[B3LYP-D4/C-PCM with no outer waters] [Mn(NO3)(OH)(H2O)4] (solvent: water), octahedral, sextet, ligand bound by 1 O; ligand, in any protonation state: nitrate: oxygen–hydrogen bond length for the most positive hydrogen = 0.971 Å, ZPE = 324.2 kJ mol⁻¹, number of atoms coordinated to Mn = 6
[r2SCAN on r2SCAN+rVV10 geometries] free-standing (101)-cut membrane of rutile-structured TiO2 (P42/mnm) comprising 6 cationic layers, without adsorbed species (remark: not checked against measurements): surface formation energy (mean of both faces) = 1.24 J/m^2, size of the vacuum-level shift from one face to the other = 0.01 eV
[PBE0-D3(BJ)//ωB97X-D3(BJ)] the gas-phase dissociative electron attachment e⁻ + iPr-amd → CH3CHNC(CH3)NCH(CH3)2 + CH3⁻, parent molecule: the neutral radical of the N,N'-diisopropylacetamidinato ligand (remark: not checked against measurements): minimum energy thermochemically required for the reaction at 0 K = 1.25 eV
[CCSD(T)//ωB97X-D3(BJ)] gas-phase formation of CH3SiCl(CH3)SiH3 and CH4 from SiCl(CH3)3 and SiH4 by silylation (remark: not checked against measurements): reaction enthalpy ΔHr (298 K) = 12.6 kJ mol⁻¹